{"compound": "Hg4S3Se", "space_group": "P3m1", "method": "DFT (PBEsol)", "average volume per atom [A^3/atom]": 26.2}
{"compound": "Ir2NbHfO8", "space_group": "C2/m", "method": "SCAN", "density of states within about 0.4 eV of the Fermi energy [states/eV per atom]": 0.271}